amorphous InGaZnO4 of low density (5.24 g/cm³), O atom (bonded to 2 In, 1 Ga and 1 Zn; 3.21 Å from the defect) at interstitial H (charge -1; as a hydroxyl; nearest metals Zn at 2.6 Å, In at 2.7 Å, In at 2.7 Å, Ga at 3.0 Å and Ga at 3.3 Å); HSE06 on r²SCAN geometries (remark: such values missed their lab check; a learned potential made the glass; metals trap two of the electrons, and in HSE06 such forms are almost never as stable as charge +1; includes a lasting rearrangement of the glass); ¹⁷O QCC (C_Q): 4.02 MHz